We ran transition-state theory on r2SCAN+rVV10 on the reaction MoF6 → MoF5* + F* at a full inhibitor layer of 3-hexyne (bound by hexyne → C6H9* + ½ H2; 3.4 per nm²) on bare W(110) (1.48 nm² cell, gas at 10 Pa) (remark: not checked against measurements; a product has no bond to the surface, and might desorb; each molecule is taken to wait as the bound ion; from a constrained structure, not a true saddle; its electronic state is in doubt; the adsorbed precursor is ionized, so this holds only at about one per cell; the product can fall back, so it assumes a further step that takes 1 s; with estimated vibrations) and found that its log10 of the net rate per site in s⁻¹, ignoring competing reactions (250 °C) is 0.5, its log10 of the net rate per site in s⁻¹, ignoring competing reactions (400 °C) is -2.1 and its log10 of the net rate per site in s⁻¹, ignoring competing reactions (550 °C) is -4.0.